DFT results

## Au(111) (Fm-3m) with an YbHg(111) (Pm-3m) overlayer
r2SCAN+rVV10 results
ideal work of separation (W_sep): 2.43 J m-2
minimum atom–atom distance between film and substrate: 2.83 Å
contact potential difference: -2.62 eV

## Ru(10-10) (P63/mmc) with a Co2Al9(001) (P21/c) overlayer, fit 2
r2SCAN+rVV10 results
ideal work of separation (W_sep): 4.67 J m-2
minimum atom–atom distance between film and substrate: 2.37 Å
contact potential difference: -0.721 eV

## ZnTe(110) (F-43m) with an AlP(110) (F-43m) overlayer
r2SCAN+rVV10 results
ideal work of separation (W_sep): 0.420 J m-2
minimum atom–atom distance between film and substrate: 2.33 Å
interface dipole potential: 0.115 eV

## GaAs(110) (F-43m) with a Ca3BiN(110) (Pm-3m) overlayer
r2SCAN+rVV10 results
ideal work of separation (W_sep): 0.615 J m-2
minimum atom–atom distance between film and substrate: 2.88 Å
interface dipole potential: -1.90 eV

## P4/mmm TiAl(001) on Fm-3m TiN(100), fit 2
r2SCAN+rVV10 results
ideal work of separation (W_sep): 3.00 J m-2
minimum atom–atom distance between film and substrate: 2.06 Å
contact potential difference: 1.87 eV

## V2GaC(0001) (P63/mmc) with an Ag(111) (Fm-3m) overlayer, fit 2
r2SCAN+rVV10 results
ideal work of separation (W_sep): 3.10 J m-2
minimum atom–atom distance between film and substrate: 2.60 Å
contact potential difference: -0.404 eV

## V(100) (Im-3m) with a TmTl(100) (Pm-3m) overlayer, fit 3
r2SCAN+rVV10 results
ideal work of separation (W_sep): 2.93 J m-2
minimum atom–atom distance between film and substrate: 2.70 Å
contact potential difference: -0.361 eV

## Mo3Si(110) (Pm-3n) with a Na(110) (Im-3m) overlayer
r2SCAN+rVV10 results
ideal work of separation (W_sep): 1.43 J m-2
minimum atom–atom distance between film and substrate: 3.07 Å
contact potential difference: -1.03 eV

## Pm-3m Pd3Sn(110) on Fm-3m Co2FeGa(110)
r2SCAN+rVV10 results
ideal work of separation (W_sep): 3.50 J m-2
minimum atom–atom distance between film and substrate: 2.50 Å
contact potential difference: -0.407 eV

## K(110) deposited on TaC(001)
r2SCAN+rVV10 results
separation work: 0.650 J m-2
metal–substrate work of adhesion Wa (not exceeding 2σ_metal): 0.265 J m-2
wetting angle θ: 0 °
interfacial separation: 2.95 Å

## Ag(001) deposited on V2O5(001)
r2SCAN+rVV10 results
remark: this method failed a lab check: a work of adhesion's change between two substrates
separation work: 0.820 J m-2
metal–substrate work of adhesion Wa (not exceeding 2σ_metal): 0.815 J m-2
wetting angle θ: 112 °

## RbLaO2(0001) (R-3m) with a MgGeN2(100) (Pna21) overlayer
r2SCAN+rVV10 results
ideal work of separation (W_sep): 0.300 J m-2
minimum atom–atom distance between film and substrate: 3.15 Å
interface dipole potential: 2.06 eV

## Nd2O3(0001) (P-3m1) with a MgTi2O5(001) (Cmcm) overlayer
r2SCAN+rVV10 results
ideal work of separation (W_sep): 1.77 J m-2
minimum atom–atom distance between film and substrate: 1.83 Å
interface dipole potential: 0.647 eV

## TaC(100) (Fm-3m) with a TaAs(001) (I41md) overlayer
r2SCAN+rVV10 results
ideal work of separation (W_sep): 1.43 J m-2
minimum atom–atom distance between film and substrate: 2.28 Å
contact potential difference: 0.856 eV

## CuBS2(110) (I-42d) with a BaO2(110) (I4/mmm) overlayer
r2SCAN+rVV10 results
ideal work of separation (W_sep): 0.387 J m-2
minimum atom–atom distance between film and substrate: 1.97 Å
interface dipole potential: -1.38 eV

## BaSnF6(11-20) (R-3) with a NaN3(11-20) (R-3m) overlayer
r2SCAN+rVV10 results
ideal work of separation (W_sep): 0.505 J m-2
minimum atom–atom distance between film and substrate: 2.29 Å
interface dipole potential: -0.441 eV

## I4/mmm TiAl3(112) on I4/mmm NbGa3(112)
r2SCAN+rVV10 results
ideal work of separation (W_sep): 3.62 J m-2
minimum atom–atom distance between film and substrate: 2.64 Å
contact potential difference: -0.135 eV

## AgAlSe2(110) (I-42d) with a KHoS2(0001) (R-3m) overlayer, fit 2
r2SCAN+rVV10 results
ideal work of separation (W_sep): 0.234 J m-2
minimum atom–atom distance between film and substrate: 3.21 Å
interface dipole potential: -2.00 eV

## Ag4SiO4(101) (P42/n) with a Bi2GeTe4(0001) (R-3m) overlayer
r2SCAN+rVV10 results
ideal work of separation (W_sep): 0.731 J m-2
minimum atom–atom distance between film and substrate: 2.70 Å
interface dipole potential: -0.501 eV

## I-42m Ag2BaGeS4(110) on I-42d CuGaS2(110)
r2SCAN+rVV10 results
ideal work of separation (W_sep): 0.732 J m-2
minimum atom–atom distance between film and substrate: 2.33 Å
interface dipole potential: -0.821 eV

## Pnma NdScO3(001) on Fd-3m Si(100), fit 3
r2SCAN+rVV10 results
ideal work of separation (W_sep): 1.45 J m-2
minimum atom–atom distance between film and substrate: 1.75 Å
interface dipole potential: -2.48 eV

## Ga2O3(100) (C2/m) with a RbMnF3(100) (Pm-3m) overlayer
r2SCAN+rVV10 results
ideal work of separation (W_sep): 1.24 J m-2
minimum atom–atom distance between film and substrate: 2.05 Å
interface dipole potential: -0.745 eV

## NbFeSb(110) (F-43m) with an AlInAs2(100) (P-4m2) [zincblende (110)] overlayer
r2SCAN+rVV10 results
ideal work of separation (W_sep): 2.44 J m-2
minimum atom–atom distance between film and substrate: 2.37 Å
interface dipole potential: 0.122 eV

## P63/mmc Nb4AlC3(0001) on R-3m Sb(0001)
r2SCAN+rVV10 results
ideal work of separation (W_sep): 1.95 J m-2
minimum atom–atom distance between film and substrate: 2.73 Å
contact potential difference: 0.319 eV

## ZnSe(110) (F-43m) with an Ag2O(110) (Pn-3m) overlayer
r2SCAN+rVV10 results
ideal work of separation (W_sep): 1.05 J m-2
minimum atom–atom distance between film and substrate: 1.93 Å
interface dipole potential: -0.660 eV

## ScPdSb(110) (F-43m) with a Ni3P(110) (I-4) overlayer
r2SCAN+rVV10 results
remark: this method failed a lab check: work of separation
ideal work of separation (W_sep): 2.18 J m-2

## Fm-3m Mg2Sn(111) on Fm-3m NaBr(100)
r2SCAN+rVV10 results
ideal work of separation (W_sep): 0.404 J m-2
minimum atom–atom distance between film and substrate: 2.75 Å
interface dipole potential: 0.859 eV

## BaMoO4(001) (I41/a) with a Co2FeGa(100) (Fm-3m) overlayer
r2SCAN+rVV10 results
remark: this method failed a lab check: work of separation
ideal work of separation (W_sep): 0.986 J m-2

## SnO2(110) (P42/mnm) with an Au(100) (Fm-3m) overlayer
r2SCAN+rVV10 results
remark: this method failed a lab check: work of separation
ideal work of separation (W_sep): 1.19 J m-2

## AlB2(10-12) (P6/mmm) with a Na(110) (Im-3m) overlayer, fit 4
r2SCAN+rVV10 results
ideal work of separation (W_sep): 1.53 J m-2
minimum atom–atom distance between film and substrate: 2.67 Å
contact potential difference: -2.02 eV

## BAs(110) (F-43m) with a PbS(110) (Fm-3m) overlayer
r2SCAN+rVV10 results
ideal work of separation (W_sep): 0.979 J m-2
minimum atom–atom distance between film and substrate: 1.87 Å
interface dipole potential: -0.868 eV

## Cmcm ZrSi(010) on Fm-3m Cu(100)
r2SCAN+rVV10 results
ideal work of separation (W_sep): 2.98 J m-2
minimum atom–atom distance between film and substrate: 2.21 Å
contact potential difference: -0.0354 eV